First-principles data

Mn at the Σ9 (221)[1-10] symmetric tilt grain boundary in bcc Mo, most stable interstitial site, one solute atom per 0.89 nm² by r2SCAN (remark: this method missed its lab check) => segregation energy from a substitutional site in bulk Mo (negative if bound) -0.53 eV